Calculations on the band of the skeletal bend at CH bonded to two C and Hf (the lower in wavenumber of 2 such; 2 modes per cell) at the reacting site before the step O-Hf(C5H5)(NMe2)(OH)* + H2O → O-Hf(C5H5)(OH)2* + HNMe2 (earlier: HfCp(NMe2)3 binds at O-H and loses NMe2 as HNMe2, then H2O replaces the grafted group's NMe2 with OH, releasing HNMe2) on α-cristobalite SiO2(101) with 4.9 single silanols per nm² (1.6 nm² cell) with GGA-PBEsol (remark: such values missed their lab check in r2SCAN+rVV10) yield an intensity-weighted average harmonic wavenumber of 612 cm-1.